At the PBEsol level, MnNbC2 (P63/mmc) shows a lattice constant a of 2.819 Å, a lattice constant c of 11.00 Å, a density of 7.540 g/cm³, a mean distance to the nearest neighbour of 2.071 Å and a shortest distance between two atoms of 2.005 Å.
According to mBJ, SnSi₅C₆ (Cm, #8) (remark: doubtful) has a hole mass (harmonic mean over directions) of 0.800 m_e.
At the PBE level, a sheet of Pd2TeSe3 (remark: doubtful) shows an ionization potential of 5.2 eV.
According to r²SCAN, LiCaMg₃B₃N₆ (R3̄m, #166) (remark: doubtful: the cell and its end members may not have kept one structure) has an energy of mixing from LiCa4B3N6 and LiMg4B3N6 in the Im-3m structure of -27.75 meV/atom.
At the rev-vdW-DF2 level, a sheet of SnSO4 (Pnma) (1 layer) shows a formation energy of -1.4 eV/atom.
According to PBEsol, thorium dodecaboride (ThB₁₂) (Fm3̄m, #225) has a volume of 8 Å³/atom.
According to PBE+D3(BJ), C on the N site (next to 4 Ga) in Ga₄AlN₅ (I4̄, #82) (1 of 15 replaced) (remark: doubtful: it includes the strain energy of another functional's geometry) has a substitution energy of 3.7 eV.
At the PBEsol level, the (110) surface plane of thortveitite-type cadmium pyroarsenate (C2/m, #12) (5.5-Å-thick slab) shows an ionization potential of 7.5 eV.
According to PBEsol, the (100) surface of MnP-type CrP (Pnma) (10.6 Å film) (remark: doubtful) has a work function of 5.0 eV.
At the PBEsol+U level, a (001) film of PbS (about 15 Å thick, with Sn for the outermost Pb) shows an ionization potential of 4.5 eV.
According to WC, Au₄ZnCd₃ (R3̄m, #166) has a density of states within about 0.4 eV of the Fermi level of 0.306 states/eV per atom.
At the LDA level, the (100) surface plane of Ti₂SiGe₃ (C2, #5) (8.7-Å-thick slab) shows a density of states within about 0.2 eV of the Fermi level of 0.493 states/eV per atom.